AlCuNiRh in Pmmm, orthorhombic
functional: LDA
computed electronic band gap: 0.00 eV

Pt3CuNiAl3 in I4mm, -2% biaxial strain in the (100) plane
functional: r²SCAN
volume per atom: 13.7 Å3/atom

Au3Mo4O12 in Im-3, cubic
functional: r²SCAN
ΔEf: -1.41 eV per atom

VWO4 in I41md, tetragonal
functional: MACE-MPA-0 (machine-learned potential)
remark: doubtful: it relaxed to a cell whose proportions differ from the given one's by over 8%
wavenumber of the lowest-lying optical phonon at the Brillouin zone centre (negative if imaginary): 114.7 cm⁻¹

CdAg2GeSe2Te2 in Fmm2, orthorhombic
functional: r²SCAN
cell parameter a: 8.573 Å
b: 8.823 Å
unit-cell parameter c: 12.38 Å
mass per unit volume: 5.772 g/cc
mean NN distance: 2.557 Å

Fe5CoNi in Cm, -1.5% biaxial strain in the (100) plane
functional: PBEsol+DMFT
computed electronic band gap: 0.00 eV

MoRb2OCl5 in I4mm, tetragonal
functional: PBEsol
remark: doubtful
CBM effective mass: 1.68 m0

In4Au3Ni5 in P3m1, trigonal
functional: PBEsol
computed electronic band gap: 0.00 eV